First-principles data

| formula | symmetry | case | method | remark | result |
|---|---|---|---|---|---|
| Sr2Rh4AgSn3 | P-4m2, no. 115 | neutral Rh vacancy (site 1 of 3), 30-atom cell | r2SCAN | - | density of states within about 0.4 eV of the Fermi energy 0.496 states/eV per atom |
| (010) YAlN2 surface | Pna21, no. 33 | 7.0 Å film | LDA | - | E_vac − E_CBM 2.26 eV |
| Rb2GeCl4Br2 | I4/mmm, no. 139 | - | r2SCAN+D3(BJ)-ATM | - | theoretical largest eigenvalue gap in the neighborhood of the Fermi level 2.764 eV; theoretical E_LUMO − E_HOMO 1.809 eV |
| Fe5CoSi2 | P-4m2, no. 115 | - | r2SCAN | - | density of states within about 0.4 eV of the Fermi energy 0.593 states/eV per atom; spin polarization near E_F -28.48 %; largest atomic spin magnetic moment 2.742 μ_B |
| In2TeS | Ima2, no. 46 | - | r2SCAN-L | doubtful: the gap is so narrow that the bands may be inverted | hole effective mass (harmonic mean over directions) 0.338 m₀ |
| RbRuCl6 | R-3m | Br substituting for Cl, 1 in 24 | N12 | - | net spin magnetisation per cell 0.000 μ_B; largest atomic spin magnetic moment 1.796 μ_B |
| RuRh2Pt6 | C2/m | neutral Pt vacancy (next to 6 Pt, 5 Rh and 1 Ru), 36-atom cell | LDA | - | density of states within about 0.4 eV of the Fermi energy 1.457 states/eV per atom |
| InGa7As3Sb5 | Pm, no. 6 | neutral As vacancy (site 2 of 3), 32-atom cell, from the pure elements | r2SCAN | - | E_f 2.63 eV |
| Zr6GaAl | P-6m2, no. 187 | neutral Zr vacancy (site 1 of 2), 24-atom cell | r2SCAN | - | density of states within about 0.4 eV of the Fermi energy 0.888 states/eV per atom |
| HfSnS2Te2 | P-3m1, no. 164 | neutral H at an interstitial site, 24-atom cell | OFR2 | - | density of states within about 0.4 eV of the Fermi energy 0.256 states/eV per atom |
| MgV2O2F8 | - | neutral V vacancy in a sheet, 26-atom cell, from the pure elements | r2SCAN | - | E_f 16.79 eV |
| Hf3FeRh2 | P4/mmm | - | PBEsol | without LO-TO splitting | ω_max(Γ) 197 cm^-1 |
| akimotoite (MgSiO3) | - | Cd atom occupying a Si lattice site, 1 in 8 | r2SCAN+D3(BJ)-ATM | - | net spin magnetisation per cell 2 μ_B; largest atomic spin magnetic moment 0.270 μ_B |
| InSb5Se4Te5 | - | 2D slab | PBEsol | doubtful | ionisation energy 4.92 eV |
| RbBS2 | R-3c | (10-10) surface, 7.6 Å film | PBEsol | - | ionisation energy 4.71 eV |
| ilmenite-type ZnGeO3 | R-3 | Co substituting for Ge, 1 in 8 | PBEsol | - | theoretical E_LUMO − E_HOMO 0.000 eV |
| (100) K3BiO4 surface | P-1, no. 2 | 12.1 Å film | r2SCAN | doubtful: it includes the strain energy of another functional's geometry | surface formation energy 0.45 J m-2 |
| (11-20) RhCo3Ni2 surface | P3m1, no. 156 | 6.3 Å film | vdW-DF-C09 | - | electron work function 4.31 eV |
| HgMg2S2Te | P3m1, no. 156 | - | HSE06 | - | average electron effective mass 0.16 m₀ |
| VMoC | P3m1 | Re substituting for Mo, 16.7% Re | PBEsol | - | density of states within about 0.4 eV of the Fermi energy 0.484 states/eV per atom |
| Y2PTe | R-3m, no. 166 | neutral Te vacancy, 28-atom cell | LDA | - | density of states within about 0.4 eV of the Fermi energy 0.424 states/eV per atom |
| TaTi9Rh6 | Cm | far pair | r2SCAN+SOC | doubtful: it includes the strain energy of another functional's geometry | pair association energy (negative favors association) -0.659 eV |
| Ta5VC3 | P3m1, no. 156 | neutral Ta vacancy (site 2 of 5), 36-atom cell, from the pure elements | r2SCAN+SOC | doubtful: it includes the strain energy of another functional's geometry | E_f 5.26 eV |
| RbK2OCl | P4/mbm, no. 127 | - | MACE-MPA-0+D3(BJ) (machine-learned potential) | - | K_0 25 GPa |